r2SCAN meta-GGA predicts that MgInGaO4 (space group R3m) (-3% equibiaxial strain in (0001)) has an energy relative to the unstrained cell of 21.32 meV/atom and a mean in-plane stress, positive in tension of -10.02 GPa.
DFT (PBEsol) predicts that β-PbO2 (space group P42/mnm) (+1% biaxial strain in the (110) plane) has an energy relative to the unstrained cell of 3.101 meV/atom and a mean in-plane stress, positive in tension of 3.417 GPa.
rigid-ion Morse (force field) predicts that SrAl4O7 (space group C2/c) (-2% uniaxial strain along [010]) has an energy relative to the unstrained cell of 2.037 meV/atom and a uniaxial stress, positive in tension of -2.575 GPa.
DFT (PBEsol) predicts that Li2CdI4 (space group P-42m) (+1.2% equibiaxial strain in (001)) has an energy relative to the unstrained cell of 0.251 meV/atom and a mean in-plane stress, positive in tension of 0.107 GPa.
DFT (PBEsol) predicts that GeSi2 (space group P3m1) (under uniaxial strain of +1.2% in the [0001] direction) has an energy relative to the unstrained cell of 1.548 meV/atom and a uniaxial stress, positive in tension of 1.985 GPa.
PET-OMat-S (machine-learned potential) predicts that Cd3Zn2Se2Te3 (space group Imm2) (+1% equibiaxial strain in (010)) has an energy relative to the unstrained cell of 1.366 meV/atom and a mean in-plane stress, positive in tension of 0.716 GPa.
MACE-MPA-0 (machine-learned potential) predicts that Sr2OIBr (space group Ima2) (+1.5% biaxial strain in the (100) plane, other dimensions held) has an energy relative to the unstrained cell of 2.425 meV/atom and a mean in-plane stress, positive in tension of 0.786 GPa.
DFT (PBEsol) gives ZnSiN2 (zinc silicon nitride) (space group I-42d) ((001)-plane biaxial strain: +1%, cell clamped out of plane) an energy relative to the unstrained cell of 2.450 meV/atom and a mean in-plane stress, positive in tension of 4.447 GPa.
r2SCAN meta-GGA gives InGa2P3 (space group Cmc21) (+2.4% biaxial strain in the (100) plane, other dimensions held) an energy relative to the unstrained cell of 14.93 meV/atom and a mean in-plane stress, positive in tension of 4.308 GPa.
MACE-MPA-0 (machine-learned potential) gives ordered Rb0.5Li0.5Br (space group Immm) (under uniaxial strain of -1.5% in the [100] direction) an energy relative to the unstrained cell of 0.538 meV/atom and a uniaxial stress, positive in tension of -0.345 GPa.
r2SCAN meta-GGA gives In4P2AsSb (space group P3m1) (-1% equibiaxial strain in (0001)) an energy relative to the unstrained cell of 2.190 meV/atom and a mean in-plane stress, positive in tension of -1.250 GPa.
rigid-ion Morse (force field) predicts that SrAl2O4 (strontium monoaluminate) (space group C2) (-1.5% equibiaxial strain in (010)) has an energy relative to the unstrained cell of 2.125 meV/atom and a mean in-plane stress, positive in tension of -1.707 GPa.
GFN1-xTB (tight binding) predicts that AlB3P2As2 (space group P3m1) (+1% equibiaxial strain in (0001)) has an energy relative to the unstrained cell of 2.425 meV/atom and a mean in-plane stress, positive in tension of 2.656 GPa.
r²SCAN+rVV10 predicts that GeZr2S3Se3 (space group P3m1) (-0.75% equibiaxial strain in (10-10)) has an energy relative to the unstrained cell of 0.696 meV/atom and a mean in-plane stress, positive in tension of -0.651 GPa.
PET-MAD-S 1.6 (machine-learned potential) predicts that L12 Ni3Sn (-1.5% equibiaxial strain in (001)) has an energy relative to the unstrained cell of 4.629 meV/atom and a mean in-plane stress, positive in tension of -4.100 GPa.
SevenNet-l3i5 (machine-learned potential) gives SmNi2P2 (space group Fmmm) (+3% biaxial strain in the (001) plane, other dimensions held) an energy relative to the unstrained cell of 23.42 meV/atom and a mean in-plane stress, positive in tension of 7.962 GPa.
MACE-MPA-0 (machine-learned potential) predicts that γ′-trinickel aluminide ((001)-plane biaxial strain: +1.6%, cell clamped out of plane) has an energy relative to the unstrained cell of 5.792 meV/atom and a mean in-plane stress, positive in tension of 4.986 GPa.
CHGNet 0.3.0+D3(BJ) (machine-learned potential) predicts that ilmenite-type MgGeO3 (space group R-3) (-3% uniaxial strain along [0001], other dimensions held) has an energy relative to the unstrained cell of 5.645 meV/atom and a uniaxial stress, positive in tension of -6.596 GPa.
N12 predicts that KInO2 (space group P63/mmc) (-1% biaxial strain in the (11-20) plane) has an energy relative to the unstrained cell of 1.965 meV/atom and a mean in-plane stress, positive in tension of -1.900 GPa.
PET-MAD-S 1.6 (machine-learned potential) gives VGe2 (vanadium digermanide) (space group I4/mmm) (+3.6% shear deformation between [001] and [110]) an energy relative to the unstrained cell of 9.164 meV/atom and a shear stress of 5.623 GPa.
MACE-MPA-0 (machine-learned potential) gives C11b Cr2Al (space group I4/mmm) (+0.8% biaxial strain in the (110) plane) an energy relative to the unstrained cell of 1.610 meV/atom and a mean in-plane stress, positive in tension of 2.493 GPa.
HSE06+D3(BJ) predicts that beta-gold monoselenide (space group C2/m) (under uniaxial strain of +0.5% in the [001] direction) has an energy relative to the unstrained cell of 0.055 meV/atom and a uniaxial stress, positive in tension of 0.143 GPa.
SG4 predicts that Sc2GaN3 (space group Immm) ((001)-plane biaxial strain: +2.4%, cell clamped out of plane) has an energy relative to the unstrained cell of 18.61 meV/atom and a mean in-plane stress, positive in tension of 11.37 GPa.
Vashishta (force field) gives wurtzite carborundum (under uniaxial strain of -1.5% in the [0001] direction) an energy relative to the unstrained cell of 2.087 meV/atom and a uniaxial stress, positive in tension of -4.305 GPa.